Computed values

At the r2SCAN+rVV10 level, the reaction P-O + H2O → P-OH + H-O of one molecule with one P-O bond in borophosphosilicate glass (BPSG) with 3 B and 2 P atoms per 14 Si atoms (Si28B6P4O75 cell) (at one 1.57 Å bond picked for a low transition state, with the attacked P bonded to 4 O, and the leaving O to 1 P and 1 Si at an angle of 128° to the bond, in the product) (remark: the glass is a bond-switching model) shows a net Bader charge of the phosphorus atom under attack of 3.74 e, an atoms-in-molecules (AIM) net charge of the leaving oxygen of -1.45 e, a net atomic charge of the molecule's O from Bader analysis of -1.44 e and a Bader charge on the transferred H atom of 0.65 e.

According to r2SCAN+rVV10, the reaction P-O + HF → P-F + H-O of one molecule with one P-O bond in phosphosilicate glass with one P to eight Si (modelled as Si32P4O74) (at one 1.59 Å bond picked for a low product, with the attacked P bonded to 4 O, and the leaving O to 2 P at an angle of 132° to the bond, at the transition state) (remark: the glass is a bond-switching model; other bonds change too; the highest of 2 saddles; the H passes by way of another atom; a higher saddle may lie on the way) has a net Bader charge of the phosphorus atom under attack of 3.84 e, an atoms-in-molecules (AIM) net charge of the leaving oxygen of -1.50 e, a net atomic charge of the molecule's F from Bader analysis of -0.80 e and a Bader charge on the transferred H atom of 0.70 e.